DFT results

Compound & Case & Functional & Remark & Result \\
\hline
gas-phase oxidative addition Pt(CH3)2(cod) + HCl → PtH(CH3)2(cod)Cl & cod: 1,5-cyclooctadiene & PW6B95-D3(BJ)//ωB97X-D3(BJ) & the same calculation in ωB97M-V missed its lab check on activation energies & activation enthalpy ΔH‡ at 298 K for the singlet pathway from isolated reactants 96.4 kJ/mol \\
abstraction MoOCl$_4$(g) + CH$_3$(g) → MoOCl$_3$(g) + CH$_3$Cl(g) & - & r2SCAN-D4//ωB97X-D3(BJ) & the same calculation in ωB97M-V missed its lab check on activation energies & H(TS) − H(separated reactants) at 298 K on the doublet (S = 1/2) surface -18.9 kJ/mol \\
the gas-phase reaction SiMe3Cl + NH3 → SiMe2Cl(NH2) + CH4 & - & PBE0-D3(BJ) & not checked against measurements; the barrier from the reactants' complex may be much higher & single-step enthalpy of the transition state relative to separated reactants at 298 K 212.5 kJ/mol; activation entropy at 298 K and 1 bar for a single step, relative to separated reactants -145 J/(mol K) \\
gas-phase reaction Hf(NMe2)3(OMe) → HfH(NMe2)3 + HCHO & - & CCSD(T)//PBE0-D3(BJ) & not checked against measurements; the saddle lies below the separated products & Δ‡H at 298 K (one step) 241.2 kJ/mol \\
the gas-phase ligand exchange WCl6 + Al(C2H5)3 → W(C2H5)Cl5 + Al(C2H5)2Cl & - & PBE0-D3(BJ)//ωB97X-D3(BJ) & not checked against measurements & activation enthalpy ΔH‡ at 298 K for the singlet pathway from isolated reactants 49.6 kJ/mol \\
abstraction MoF$_6$(g) + CH$_3$(g) → MoF$_5$(g) + CH$_3$F(g) & - & r2SCAN-D4//ωB97X-D3(BJ) & the same calculation in ωB97M-V missed its lab check on activation energies & H(TS) − H(separated reactants) at 298 K on the doublet (S = 1/2) surface -2.3 kJ/mol \\
MoCl$_4$ + SiH$_4$ → Mo(SiH$_3$)Cl$_3$ + HCl (silylation, gas phase) & - & ωB97M-V//ωB97X-D3(BJ) & not checked against measurements & enthalpy barrier at 298 K with respect to the free reactants on the triplet potential energy surface 136.6 kJ/mol \\
gas-phase reaction TeHCl → Te + HCl & - & r2SCAN-D4//PBE0-D3(BJ) & not checked against measurements; the products need a change of spin & Δ‡H at 298 K (one step) 146.7 kJ/mol \\
gas-phase reaction Co(MeCp)(C2H4)2 + H2 → CoH(C2H4)2 + MeCpH & - & r2SCAN-D4//PBE0-D3(BJ) & not checked against measurements; the products need a change of spin; a lower saddle may have been missed; oxidative addition wasn't searched & single-step enthalpy of the transition state relative to separated reactants at 298 K 188.8 kJ/mol \\
gas-phase reaction GeH3(NHtBu) → GeH3(NH2) + Me2C=CH2 & - & ωB97M(2)//PBE0-D3(BJ) & not checked against measurements & Δ‡H at 298 K (one step) 284.5 kJ/mol \\
the gas-phase reaction ZnF2 + NH3 → ZnF(NH2) + HF & - & ωB97M(2)//PBE0-D3(BJ) & not checked against measurements; the saddle lies below the separated products; the reactants first form a complex; the barrier from the reactants' complex may be much higher & single-step enthalpy of the transition state relative to separated reactants at 298 K -8.5 kJ/mol \\
gas-phase protolysis Pt(CH3)2(cod) + N2H4 → Pt(NH2NH)(CH3)(cod) + CH4 & cod: 1,5-cyclooctadiene & ωB97M-V//ωB97X-D3(BJ) & this method missed its lab check on activation energies & activation enthalpy ΔH‡ at 298 K for the singlet pathway from isolated reactants 147.4 kJ/mol \\
gas-phase reaction HfH4 + H2O → HfH3(OH) + H2 & - & ωB97M-V//PBE0-D3(BJ) & not checked against measurements; the reactants first form a complex; the barrier from the reactants' complex may be much higher & single-step enthalpy of the transition state relative to separated reactants at 298 K -51.8 kJ/mol; one-step Gibbs free energy barrier at 298 K and 1 bar relative to the separated reactants -16 kJ/mol; one-step Gibbs free energy barrier at 500 K and 1 bar relative to the separated reactants 9 kJ/mol; one-step Gibbs free energy barrier at 700 K and 1 bar relative to the separated reactants 33 kJ/mol \\
gas-phase reaction GaCl2(NHEt) → GaHCl2 + HN=CHMe & - & ωB97M-V//PBE0-D3(BJ) & not checked against measurements & Δ‡H at 298 K (one step) 161.3 kJ/mol; one-step activation free energy at 298 K and 1 bar 166 kJ/mol; one-step activation free energy at 500 K and 1 bar 168 kJ/mol; one-step activation free energy at 700 K and 1 bar 169 kJ/mol \\
gas-phase reaction Al(CH2CHCH2)(C2H5)2 → AlH(CH2CHCH2)(C2H5) + C2H4 & - & r2SCAN+rVV10//PBE0-D3(BJ) & the same calculation in ωB97M-V missed its lab check on main-group barriers; a bond opens before this saddle, over an unknown barrier & one-step enthalpy of activation, 298 K 127.4 kJ/mol \\
gas-phase abstraction pathway from In(CH$_3$)$_3$ + Cl to In(CH$_2$)(CH$_3$)$_2$ + HCl & - & r2SCAN-D4//ωB97X-D3(BJ) & the same calculation in ωB97M-V missed its lab check on activation energies; the saddle lies below the separated products & H(TS) − H(separated reactants) at 298 K on the doublet (S = 1/2) surface -59.1 kJ/mol \\
gas-phase reaction HF + Si(OCH3)(OSiH3)3 → Si(OH)(OSiH3)3 + CH3F & second reactant: a molecular model of a methoxy group; surface modeled: silica & PBE0-D3(BJ)//ωB97X-D3(BJ) & not checked against measurements & activation enthalpy ΔH‡ at 298 K for the singlet pathway from isolated reactants 252.4 kJ/mol \\
gas-phase reaction Si(CH3)3(N(CH3)2) + Si(OH)(CH3)(OSiH3)2 → Si(CH3)(OSiH3)2(OSi(CH3)3) + HN(CH3)2 & second reactant: a molecular model of a silanol beside a methyl; surface modeled: a low-k organosilicate & ωB97M-V//ωB97X-D3(BJ) & not checked against measurements; part of the path wasn't followed, so the barrier may be higher & activation enthalpy ΔH‡ at 298 K for the singlet pathway from isolated reactants 23.3 kJ/mol \\
the gas-phase protolysis Ru(C2H5)Cp(CO)2 + CH3OH → Ru(CH3O)Cp(CO)2 + C2H6 & - & PW6B95-D3(BJ)//ωB97X-D3(BJ) & the same calculation in ωB97M-V missed its lab check on activation energies & activation enthalpy ΔH‡ at 298 K for the singlet pathway from isolated reactants 204.5 kJ/mol \\
gas-phase reaction MoOF4 + Si(OOH)(OSiH3)3 → MoO(OOSi(OSiH3)3)F3 + HF & second reactant: a molecular model of a hydroperoxide; surface modeled: silica & PW6B95-D3(BJ)//ωB97X-D3(BJ) & not checked against measurements; another of the model's groups binds in the highest saddle, which may lie too low & activation enthalpy ΔH‡ at 298 K for the singlet pathway from isolated reactants 19.9 kJ/mol \\
the gas-phase reaction cyclo[CH(SiCl3)CHCHCHCH] → cyclo[C(SiCl2)CHCHCHCH] + HCl & - & rev-vdW-DF2//PBE0-D3(BJ) & the same calculation in ωB97M-V missed its lab check on main-group barriers; the saddle lies below the separated products & one-step enthalpy of activation, 298 K 256.7 kJ/mol \\
gas-phase reaction Al(CH3)3 + HOSiH2OSiH2OH → Al(OSiH2OSiH2OH)(CH3)2 + CH4 & path: proton relay through the neighboring OH; second reactant: a molecular model of a pair of neighbouring silanols; surface modeled: silica & r2SCAN-D4//ωB97X-D3(BJ) & not checked against measurements; the direct proton transfer may be lower & activation enthalpy ΔH‡ at 298 K for the singlet pathway from isolated reactants -49.0 kJ/mol \\
the gas-phase reaction SnH3(NEt2) → SnH2 + HNEt2 & - & r2SCAN-D4//PBE0-D3(BJ) & not checked against measurements & Δ‡H at 298 K (one step) 160.6 kJ/mol \\
gas-phase reaction Sn(OMe)4 + HF → SnF(OMe)3 + MeOH & - & r2SCAN-D4//PBE0-D3(BJ) & not checked against measurements; the saddle lies below the separated products; the reactants first form a complex; the barrier from the reactants' complex may be much higher & single-step enthalpy of the transition state relative to separated reactants at 298 K -52.1 kJ/mol \\